First-principles data

Within r2SCAN+rVV10, ScTe4 [P4/mcc] is found to have a colour CIELAB (L*) of 73, a colour CIELAB (a*) of -4, a colour CIELAB (b*) of -1 and a colour CIELAB (C*) of 5.

Within r2SCAN, Hf2Rh3In2 [R-3m] is found to have a colour CIELAB (L*) of 75, a colour CIELAB (a*) of -3, a colour CIELAB (b*) of 7 and a colour CIELAB (C*) of 7.

Within r2SCAN, YZn11Ge [C2/m] is found to have a colour CIELAB (L*) of 88, a colour CIELAB (a*) of -1, a colour CIELAB (b*) of 0.00 and a colour CIELAB (C*) of 1.

Within r2SCAN, Sc4IrPt2 [R-3m] is found to have a colour CIELAB (L*) of 77, a colour CIELAB (a*) of -3, a colour CIELAB (b*) of 15 and a colour CIELAB (C*) of 15.

Within r2SCAN, SrMg3Cu [Pm-3m] is found to have a colour CIELAB (L*) of 83, a colour CIELAB (a*) of 0.00, a colour CIELAB (b*) of -2 and a colour CIELAB (C*) of 2.

Sr2Pd4AlGe3 [P-4m2] was studied in r2SCAN, where its colour CIELAB (L*) equals 86, its colour CIELAB (a*) equals -3, its colour CIELAB (b*) equals 14 and its colour CIELAB (C*) equals 14.

Ca2YNi6Zn9 [P6/mmm] was studied in r2SCAN, where its colour CIELAB (L*) equals 79, its colour CIELAB (a*) equals 1, its colour CIELAB (b*) equals 5 and its colour CIELAB (C*) equals 5.

Within r2SCAN, Sc3Ni11Si4 [P63/mmc] is found to have a colour CIELAB (L*) of 82, a colour CIELAB (a*) of -1, a colour CIELAB (b*) of 3 and a colour CIELAB (C*) of 3.

Y8GeAs3Te4 [R-3m] was studied in r2SCAN+rVV10, where its colour CIELAB (L*) equals 61, its colour CIELAB (a*) equals 2, its colour CIELAB (b*) equals -4 and its colour CIELAB (C*) equals 5.

Within r2SCAN+rVV10, BaHg3Sb [I4mm] is found to have a colour CIELAB (L*) of 79, a colour CIELAB (a*) of -3, a colour CIELAB (b*) of 2 and a colour CIELAB (C*) of 4.

Within r2SCAN, BaNi3Sn2 [P63/mmc] is found to have a colour CIELAB (L*) of 71, a colour CIELAB (a*) of 1, a colour CIELAB (b*) of 6 and a colour CIELAB (C*) of 6.

BaCaPd2As2 [P-3m1] was studied in r2SCAN, where its colour CIELAB (L*) equals 67, its colour CIELAB (a*) equals 11, its colour CIELAB (b*) equals -3 and its colour CIELAB (C*) equals 11.

LaCuZn3 [Cmcm] was studied in r2SCAN, where its colour CIELAB (L*) equals 83, its colour CIELAB (a*) equals 3, its colour CIELAB (b*) equals 1 and its colour CIELAB (C*) equals 3.

Within r2SCAN, NiPt3Cu12 [P4/mmm] is found to have a colour CIELAB (L*) of 83, a colour CIELAB (a*) of 2, a colour CIELAB (b*) of 3 and a colour CIELAB (C*) of 4.

Within r2SCAN, Cu8Zn2Al [Immm] is found to have a colour CIELAB (L*) of 89, a colour CIELAB (a*) of 2, a colour CIELAB (b*) of 20 and a colour CIELAB (C*) of 20.

CaLa2Ag2Al7 [R-3m] was studied in r2SCAN, where its colour CIELAB (L*) equals 83, its colour CIELAB (a*) equals 0.00, its colour CIELAB (b*) equals 0.00 and its colour CIELAB (C*) equals 0.00.

Within r2SCAN, Y2ON [C2/c] is found to have a colour CIELAB (L*) of 90, a colour CIELAB (a*) of -12, a colour CIELAB (b*) of 68 and a colour CIELAB (C*) of 69.

Cu2Au4Zn3 [C2/m] was studied in r2SCAN, where its colour CIELAB (L*) equals 86, its colour CIELAB (a*) equals 5, its colour CIELAB (b*) equals 13 and its colour CIELAB (C*) equals 14.

NbVPt6 [P4/mmm] was studied in r2SCAN, where its colour CIELAB (L*) equals 82, its colour CIELAB (a*) equals 1, its colour CIELAB (b*) equals -3 and its colour CIELAB (C*) equals 3.

Ta3Nb4Ru [P4/mmm] was studied in r2SCAN, where its colour CIELAB (L*) equals 82, its colour CIELAB (a*) equals 1, its colour CIELAB (b*) equals 7 and its colour CIELAB (C*) equals 7.

La3AcH8 [Pm-3m] was studied in r2SCAN, where its colour CIELAB (L*) equals 65, its colour CIELAB (a*) equals -2, its colour CIELAB (b*) equals 32 and its colour CIELAB (C*) equals 32.

LaCuPF [P4/nmm] was studied in r2SCAN, where its colour CIELAB (L*) equals 69, its colour CIELAB (a*) equals 0.00, its colour CIELAB (b*) equals -6 and its colour CIELAB (C*) equals 6.

Mg2AgAl [Pmmm] was studied in r2SCAN, where its colour CIELAB (L*) equals 94, its colour CIELAB (a*) equals -2, its colour CIELAB (b*) equals 2 and its colour CIELAB (C*) equals 3.

Ni4BP [P4/mmm] was studied in r2SCAN, where its colour CIELAB (L*) equals 78, its colour CIELAB (a*) equals 5, its colour CIELAB (b*) equals 4 and its colour CIELAB (C*) equals 6.